- a-SiO$_{2}$ with a surface OH coverage of 4.1 per nm², reaction Mo(CO)6 → Mo(CO)5* + CO at a full inhibitor layer of butylphosphonic acid (bound by BuPO3H2 + OH* → PC4H10O3* + H2O; 3.4 per nm²), 1.45 nm² slab cell, gas phase at 10 Pa: transition-state theory on ωB97M-V//r²SCAN+rVV10 (remark: not checked against measurements; from a constrained structure, not a true saddle; one patch of a glass that a learned potential made; the slab has a lower form; with estimated vibrations) log10(net TOF / s⁻¹) at 150 °C, without competing reactions -18.1, log10(net TOF / s⁻¹) at 250 °C, without competing reactions -14.7, log10(net TOF / s⁻¹) at 350 °C, without competing reactions -12.4